Computed values

According to PBEsol, the (100) facet of titanium dioxide-II (9.1 Å thick) has a surface energy per unit area of 1.30 J m⁻². Experiment gives TiO2 (rutile, P42/mnm) a mean surface energy of 2.2 J/m² (surface enthalpy).
According to r²SCAN, the (11-20) surface of Ti4C3N (R-3m) (4.6 Å film) (remark: doubtful: it includes the strain energy of another functional's geometry) has a surface energy per unit area of 3.84 J m⁻².
At the MACE-MPA-0 (machine-learned potential) level, the (110) surface of Li4C2PN3 (Amm2) (4.0 Å film) shows a surface energy per unit area of 0.23 J m⁻².
At the r²SCAN level, the (11-20) facet of hexagonal TiNbInC (P-6m2) (7.9 Å thick) (remark: doubtful: it includes the strain energy of another functional's geometry) shows a surface energy per unit area of 2.29 J m⁻².